| crystal | symmetry | case | theory | remark | result |
|---|---|---|---|---|---|
| Al2InN3 | P-3m1 | - | optB88-vdW | - | harmonic mean of the directional hole effective masses 0.760 mₑ |
| Cd2SSe | P-4m2 | +2% uniaxial strain along [001], other dimensions held | DFT (PBEsol) | - | harmonic mean of the directional hole effective masses 0.188 mₑ; strain energy 1.786 meV per atom; uniaxial stress (+ tensile, − compressive) 1.353 GPa |
| TiSiC2 | P3m1 | +2.25% uniaxial strain along [11-20] | MS2 | doubtful: the k-points may have missed a band edge, or a crossing of bands | harmonic mean of the directional hole effective masses 0.432 mₑ |
| rock-salt CaO | Fm-3m | at 12 GPa | DFT (r2SCAN) | doubtful: the cell isn't fully relaxed | harmonic mean of the directional hole effective masses 0.836 mₑ |